Computed values

compound & case & method & remark & Fermi contact coupling of 91Zr at the atom carrying the most spin, charge state +2 [MHz] \\
\hline
O vacancy with added H near the interface of orthorhombic Hf0.5Zr0.5O2(100) on amorphous SiO2 & 0.7 Å beyond interface 1, inside orthorhombic Hf₀.₅Zr₀.₅O₂ & HSE & one site in one model; the passivant doesn't stay bonded at the defect; its depth differs with its charge; this method missed its lab check & -194.7 \\